With r2SCAN on r2SCAN+rVV10 geometries, we obtain for an isolated slab of 6 cation layers cleaved from bulk rutile GeO₂ (P42/mnm) along the (110) plane (dopants in the second cation layer: 1 Hf for Ge in a bare 2×1 cell of 36 Å²) (remark: not checked against measurements) a solution energy (taking up monoclinic HfO2 and giving off rutile GeO2) of 1.342 eV per Hf and an E_vac offset change vs. undoped film (dopant-side face − far face) of -0.07 eV.